With DFT-HSE06, we obtain for a regular As-As bond near the Al2O3/As-terminated In0.5Ga0.5As(001) interface (1.2 Å into the In0.5Ga0.5As from interface 2, the lower As-terminated (001) face of In0.5Ga0.5As against Al2O3, total charge 0, reaction: among the atoms of As-As + HF, a step that breaks As-H, As-As and Al-F and forms As-As, As-H, Al-O, Al-F, O-Al and Al-F) (remark: one path at one site in one model; not checked against measurements) an initial-state energy, E_IS, with the lone neutral site and HF in the gas phase as the energy zero of -0.64 eV and a FS energy referenced to the separated reactants, neutral site and gas-phase HF of -1.60 eV.